* rock-salt MgO, point defect S_{O}, charge +1, spin 1/2, about D2h symmetry, nucleus: Mg with 6 O at 2.07 to 2.18 Å, 4.73 Å from the atom with the most spin, mean of 4 alike: PBEsol on HSE06 geometries (remark: the isotropic part lacks core polarization) A_iso(²⁵Mg) 0.50 MHz, anisotropic ²⁵Mg hyperfine coupling constant b (A∥ = a + 2b) -0.13 MHz